{"compound": "Pd2Al3", "space_group": "P-3m1", "system": "free-standing 0.97 nm diameter [0001] nanowire, 24 atoms per repeat, as Al14Pd10", "method": "PBEsol on rescaled r²SCAN geometries", "remark": "not checked against measurements", "per-atom excess energy E_exc vs. bulk (0 K, extra atoms vs. Pd metal) [eV/atom]": 0.636, "surface energy per nominal area at 0 K (excess atoms referenced to Pd metal) [J/m²]": 1.56}
{"compound": "orthorhombic titanium disilicide", "space_group": "No. 63", "system": "freestanding nanowire (growth direction [100], diameter 1.04 nm), 21 atoms per unit cell, composition Ti₇Si₁₄", "method": "RPBE on rescaled r²SCAN geometries", "remark": "not checked against measurements", "E − E_bulk per atom at 0 K [eV/atom]": 0.558, "excess energy normalized by the nominal surface area at 0 K [J/m²]": 1.60}
{"compound": "cubic osmium monosilicide", "space_group": "No. 221", "system": "freestanding 1.78-nm-thick (111)-oriented thin film, 21-layer slab, Si-terminated on both sides", "method": "RPBE on rescaled r²SCAN geometries", "remark": "not checked against measurements", "energy ΔE above the bulk crystal at T = 0 K with diamond-phase Si as the reservoir for atoms in excess of stoichiometry [eV/atom]": 0.111, "surface energy per nominal area at 0 K (excess atoms referenced to diamond-cubic Si) [J/m²]": 1.23}
{"compound": "tetragonal ditungsten nitride", "space_group": "No. 141", "system": "freestanding nanowire (growth direction [100], diameter 0.8 nm), 18 atoms per unit cell, composition W₁₂N₆", "method": "RPBE on rescaled r²SCAN geometries", "remark": "not checked against measurements; partly reconstructed from the ideal cut", "E − E_bulk per atom at 0 K [eV/atom]": 0.739, "excess energy normalized by the nominal surface area at 0 K [J/m²]": 1.93}
{"compound": "OsAl", "space_group": "Pm-3m", "system": "free-standing 1.48 nm thick (110) film, 7 atomic layers", "method": "PBEsol on rescaled r²SCAN geometries", "remark": "not checked against measurements", "E − E_bulk per atom at 0 K [eV/atom]": 0.307, "excess energy normalized by the nominal surface area at 0 K [J/m²]": 2.71}
{"compound": "TaC", "space_group": "Fm-3m", "system": "free-standing 1.34 nm thick (100) film, 6 atomic layers", "method": "RPBE on rescaled r²SCAN geometries", "remark": "not checked against measurements", "E − E_bulk per atom at 0 K [eV/atom]": 0.134, "excess energy normalized by the nominal surface area at 0 K [J/m²]": 1.28}
{"compound": "tetragonal dimolybdenum nitride", "space_group": "No. 141", "system": "freestanding nanowire (growth direction [110], diameter 0.48 nm), 9 atoms per unit cell, composition Mo₆N₃", "method": "PBEsol on rescaled r²SCAN geometries", "remark": "not checked against measurements; partly reconstructed from the ideal cut", "E − E_bulk per atom at 0 K [eV/atom]": 1.664, "excess energy normalized by the nominal surface area at 0 K [J/m²]": 2.69}
{"compound": "orthorhombic palladium monosilicide", "space_group": "No. 62", "system": "freestanding 0.17-nm-thick (010)-oriented thin film, thickness of 1 atomic plane", "method": "DFT-r2SCAN", "remark": "not checked against measurements; as cut, the layer is separate chains rather than a bonded sheet; partly reconstructed from the ideal cut", "E − E_bulk per atom at 0 K [eV/atom]": 1.740, "excess energy normalized by the nominal surface area at 0 K [J/m²]": 1.63}